Task: estimate the PBEsol result for the lead zinc sulfide PbZn₅S₆ in No. 156.
Answer: E_form -0.71 eV per atom

Q: What does PBEsol give for SrCaSn2O6 in P4/mmm?
A: The E_form is -2.21 eV per atom.

Task: estimate the WC result for Pd₃CoGe₂Si₂ in No. 6 (remark: doubtful: it includes the strain energy of another functional's geometry).
Answer: E_form -0.51 eV per atom

Q: What does MACE-MPA-0 (machine-learned potential) give for intermetallic AgCu₂Sn in No. 216?
A: The E_form is 0.12 eV per atom.